Computed values

monoclinic HfO2 (P21/c), Lu on Hf's site next to Nb on Hf's site, charge +1, spin 1/2, about C1 symmetry, nucleus: Hf with 7 O at 2.06 to 2.18 Å, 2.16 Å from the atom with the most spin
functional: DD-PBE0 on HSE06 geometries
remark: the isotropic part lacks core polarization
¹⁷⁷Hf Fermi contact hyperfine interaction: -16.4 MHz
axial part (A∥ − A_iso)/2 of the ¹⁷⁷Hf hyperfine tensor: -0.69 MHz